We ran ωB97X-D3(BJ) on gaseous Ru(NH3) (name: ammineruthenium) (remark: a ground state's spin is unsure) and found that its net atomic charge of ruthenium in the Hirshfeld scheme is -0.16 e, its Hirshfeld charge of the ammine ligand is 0.16 e, its unpaired spin population on ruthenium from Hirshfeld analysis is 3.88 and its integrated Hirshfeld spin density on the NH₃ ligand is 0.11. We ran harmonic transition-state theory on r²SCAN+rVV10//rev-vdW-DF2 on the reaction H2O* → OH* + H* on Si-terminated CoSi2(111) precovered with 5.4 SiCl per nm² (periodic surface cell of 1.12 square nanometres) (remark: the same calculation in rev-vdW-DF2 missed its lab check on clean surfaces' barriers; any barrier to entering the layer is left out) and found that its log10 of the reactive sticking coefficient at 300 °C, neglecting site blocking by the layer is -0.7.